DFT results

Task: estimate the DFT (PBEsol) result for BaVAsO6 (P312, trigonal).
Answer: hole effective mass (harmonic mean over directions) 1.946 m0, isotropic shear modulus μ (Hill approximation) 41.15 GPa, E_Hill 109.5 GPa, C11 220.1 GPa and C12 116.5 GPa

Task: estimate the GAM result for Zr3Ni4As2Sb2 (I-42m, tetragonal).
Answer: hole effective mass (harmonic mean over directions) 0.774 m0

Q: What does mTASK give for Cs2HfBr5I (I4mm)?
A: The hole effective mass (harmonic mean over directions) is 1.166 m0.

Task: estimate the DFT-LDA result for an ultrathin sheet of cadmium chloride (R-3m, rhombohedral) (2 layers) (remark: doubtful).
Answer: hole effective mass (harmonic mean over directions) 1.051 m0

Task: estimate the DFT-LDA result for Sr4SeTe3 (Cmmm).
Answer: hole effective mass (harmonic mean over directions) 0.380 m0

Task: estimate the DFT-LDA result for Mg2Zn4GeO8 (I4/mmm, tetragonal).
Answer: hole effective mass (harmonic mean over directions) 0.815 m0

Task: estimate the r2SCAN meta-GGA result for Cd2ZnWO6 (P2_1/c, monoclinic).
Answer: hole effective mass (harmonic mean over directions) 0.730 m0

Q: What does MS0 give for Ba2YInAg2S2Se4 (C2/m, monoclinic)?
A: The hole effective mass (harmonic mean over directions) is 0.569 m0.

Q: What does r2SCAN meta-GGA give for Pb2Mg2As2O8ClF (C2) (remark: doubtful)?
A: The hole effective mass (harmonic mean over directions) is 3.097 m0.

Q: What does DFT (PBEsol) give for Cs2NbSeCl5 (I4mm, tetragonal)?
A: The hole effective mass (harmonic mean over directions) is 1.405 m0, the isotropic shear modulus μ (Hill approximation) is 5.83 GPa, the E_Hill is 14.95 GPa, the C11 is 21.81 GPa and the C12 is 5.79 GPa.

Task: estimate the DFT (PBEsol) result for Cd2HgC3N6 (C2/m, monoclinic) (remark: doubtful).
Answer: hole effective mass (harmonic mean over directions) 0.753 m0

Q: What does DFT (PBEsol) give for Cs8Ag3AuBi4 (C2/m) (remark: doubtful)?
A: The hole effective mass (harmonic mean over directions) is 1.341 m0.

Task: estimate the DFT (PBEsol) result for Mg2GeSiO6 (Cc, monoclinic).
Answer: hole effective mass (harmonic mean over directions) 2.312 m0

Q: What does HSE06 hybrid DFT give for SrV2O6 (C2/m)?
A: The hole effective mass (harmonic mean over directions) is 1.609 m0.

Q: What does r2SCAN meta-GGA give for Na6OTe2 (P-3m1) (remark: doubtful)?
A: The hole effective mass (harmonic mean over directions) is 1.063 m0.

Task: estimate the r2SCAN meta-GGA result for AgIBr2 (C2/m, monoclinic) (remark: doubtful).
Answer: hole effective mass (harmonic mean over directions) 1.246 m0

Q: What does SOGGA11 give for In2Sb4S8ClF (Cm, monoclinic)?
A: The hole effective mass (harmonic mean over directions) is 1.119 m0.

Q: What does DFT (PBEsol) give for SrPb2Te3 (P-3m1, trigonal)?
A: The hole effective mass (harmonic mean over directions) is 0.231 m0, the isotropic shear modulus μ (Hill approximation) is 23.43 GPa, the E_Hill is 59.14 GPa, the C11 is 70.66 GPa and the C12 is 19.59 GPa.

Q: What does r2SCAN meta-GGA give for wurtzite-stannite Ag2ZnGeS4?
A: The hole effective mass (harmonic mean over directions) is 0.580 m0.

Task: estimate the DFT (PBEsol) result for Ba2Sr2SO3 (I4/mmm, tetragonal) (remark: doubtful).
Answer: hole effective mass (harmonic mean over directions) 0.956 m0

Task: estimate the r2SCAN+SOC result for TlCdAsBr6 (P312, trigonal).
Answer: hole effective mass (harmonic mean over directions) 1.419 m0

Q: What does DFT-LDA give for In8TeS2Se5 (Pm, monoclinic)?
A: The hole effective mass (harmonic mean over directions) is 0.133 m0.

Task: estimate the HSE06 hybrid DFT result for BeNa2SiSe4 (I-4).
Answer: hole effective mass (harmonic mean over directions) 0.530 m0

Q: What does HSE06 hybrid DFT give for AgCdHgAlS4 (Ama2, orthorhombic)?
A: The hole effective mass (harmonic mean over directions) is 0.460 m0 and the enthalpy of mixing ΔH_mix from the Ama2 end members AgCd2AlS4 and AgHg2AlS4 is -3.086 meV atom⁻¹.

Task: estimate the DFT (PBEsol) result for Ba8Pd4TeS3 (C2/m) (remark: doubtful: the gap is so narrow that the bands may be inverted).
Answer: hole effective mass (harmonic mean over directions) 0.167 m0

Task: estimate the DFT (PBEsol) result for KRbLi2Te2 (P4mm) (remark: doubtful).
Answer: hole effective mass (harmonic mean over directions) 0.767 m0

Q: What does DFT (PBEsol) give for Ca2Bi2TeSe3Br2 (Cm, monoclinic)?
A: The hole effective mass (harmonic mean over directions) is 2.503 m0 and the enthalpy of mixing ΔH_mix from the C2/m end members CaBiSe2Br and CaBiTe2Br is -0.163 meV atom⁻¹.

Q: What does optB88-vdW give for Li6SnSi2F18 (P3, trigonal) (remark: doubtful)?
A: The hole effective mass (harmonic mean over directions) is 6.031 m0.

Q: What does r2SCAN meta-GGA give for KIrS2 (R3m)?
A: The hole effective mass (harmonic mean over directions) is 0.997 m0.

Q: What does r2SCAN meta-GGA give for La2C2N4ClF (Pm, monoclinic) (remark: doubtful)?
A: The hole effective mass (harmonic mean over directions) is 2.976 m0.

Q: What does rVV10 give for an ultrathin sheet of InSb3S6 (Cmc2_1, orthorhombic) (1 layer) (remark: doubtful: two programs disagree under rVV10)?
A: The hole effective mass (harmonic mean over directions) is 1.511 m0.

Task: estimate the LAK result for In2AlNP2 (Imm2, orthorhombic).
Answer: hole effective mass (harmonic mean over directions) 0.270 m0